Calculated properties

* GaPdCaGe2 (space group No. 119): r2SCAN imaginary part of the interband dielectric function at 0.5 eV 19, imaginary part of the interband dielectric function at 0.75 eV 23, imaginary part of the interband dielectric function at 1 eV 31, imaginary part of the interband dielectric function at 1.25 eV 22, imaginary part of the interband dielectric function at 1.5 eV 23, imaginary part of the interband dielectric function at 2 eV 18
* ReUB4 (space group No. 55): r2SCAN DOS(EF) (with SOC) 0.39 per eV per atom